Simulation summary

Task: estimate the one-shot HSE06 on r²SCAN+rVV10 orbitals and geometries result for a (10-10) slab in vacuum with 6 cation layers cleaved from bulk wurtzite ZnO (space group P6_3mc) (2×1 cell, bare, doped with 1 Mg for Zn per 34 Å² cell, dopants in the outermost cation layer) (remark: not checked against measurements).
Answer: solution energy (taking up rock-salt MgO and giving off wurtzite ZnO) 0.169 eV per Mg